Calculated properties

| Crystal | Symmetry | System | Theory | Relaxation volume Ω_rel of an interstitial silver atom [Å³] | Change in total cell magnetisation on addition of one silver atom [μB] |
|---|---|---|---|---|---|
| BaTi6O13 | P-1 | interstitial Ag | DFT-r2SCAN | -5.2 | 1 |